First-principles data

- TiHfO₄ [No. 115], on the lattice of HfZrO4: DFT (PBEsol) ⟨d⟩ from the Ti site to its 4 NNs 1.978 Å
- TiSiO4 [C2221], on the lattice of GeSiO4: DFT (PBE) (remark: doubtful) ⟨d⟩ from the Ti site to its 4 NNs 1.816 Å
- TiCSi₂O₈ [No. 5]: DFT (PBE) ⟨d⟩ from the Ti site to its 4 NNs 1.819 Å
- TiSiN₂O [No. 8]: DFT (PBE) ⟨d⟩ from the Ti site to its 4 NNs 1.930 Å
- TiSi₂O₆ [No. 21]: DFT (PBE) (remark: doubtful) ⟨d⟩ from the Ti site to its 4 NNs 1.815 Å
- Ti3SiO8 [C2]: DFT (PBEsol) ⟨d⟩ from the Ti site to its 4 NNs 1.800 Å
- Ti₂Hg₃MgSe₈ [No. 5]: DFT (PBE) ⟨d⟩ from the Ti site to its 4 NNs 2.421 Å
- TiSi₃O₈ [No. 5]: DFT (PBE) ⟨d⟩ from the Ti site to its 4 NNs 1.812 Å